DFT results

Formula & Symmetry & Theory & Result \\
\hline
Au$_2$Cu$_3$O$_6$ & C2, No. 5 & DFT-r2SCAN & bulk modulus 103 GPa \\
Cu$_2$Mn$_2$Ni & C2/m, No. 12 & DFT-r2SCAN & shear modulus 67 GPa; Young's modulus 173 GPa \\
Cl$_3$Li$_4$NbSe$_2$ & R-3m, No. 166 & DFT-HSE06 & calculated band gap 1.46 eV \\
RbSbSe$_2$ & P2$_1$/c, No. 14 & r²SCAN+rVV10 & net moment 0.00 μB per atom \\